With r²SCAN, we obtain for monoclinic Sr2Ni2Ru2Si3Ge [C2] (-0.75% biaxial strain parallel to (001)) a maximum distance from Ru to its first-shell neighbors of 2.414 Å and an out-of-plane strain ε⊥ for the (001) orientation of 0.322 %.